Simulation summary

orthorhombic InSc₂Cl₃F₄ in Immm
functional: r2SCAN+rVV10
shear modulus: 11 GPa
Young modulus: 30 GPa

Mn3Cr4O12 in R3c
functional: r2SCAN+U
volume per atom: 9.9 Å^3/atom

hexagonal TiP in P6₃/mmc
functional: PBE
mass per unit volume: 4.22 g/cm³
energy above the convex hull of competing phases: -135 meV atom⁻¹
atomization energy per atom: 5.60 eV/atom
DOS at EF: 0.39 per eV per atom
observed: density = 4.27 g/cm³ (hexagonal, theoretical density)

tetragonal TbSbTe in P4/nmm
functional: PBE
formation energy from the elements: -1.12 eV/atom